We ran WC on Tl₂Se [P-3m1] and found that its single-crystal elastic constant C33 is 21.59 GPa, its single-crystal elastic constant C44 is 19.47 GPa, its VRH Poisson's ratio is 0.306, its vL (polycrystal) is 2.045 km s⁻¹, its transverse elastic wave velocity in the polycrystal is 1.081 km s⁻¹ and its Debye temperature from elastic constants is 114.1 K. When MgAt₂ [I-42d] is calculated with HISS, the Debye temperature from elastic constants is 71.67 K. When AlYZn2 [Fm-3m] is calculated with PET-OMAD-S (machine-learned potential), the G_Hill is 27.04 GPa, the E_VRH is 72.43 GPa, the single-crystal elastic constant C11 is 101.0 GPa, the single-crystal elastic constant C12 is 62.11 GPa, the single-crystal elastic constant C44 is 33.75 GPa and the VRH Poisson's ratio is 0.339. When AgAuSrO₂ [C2/c] is calculated with PBEsol, the cell volume per atom is 17 Å³ per atom.